DFT results

| Crystal | Space group | Method | Highest ⁹³Nb NQR frequency [MHz] |
|---|---|---|---|
| tetragonal Ti4NbIn3 | P4/mmm, tetragonal | r2SCAN+rVV10 | 5.11 |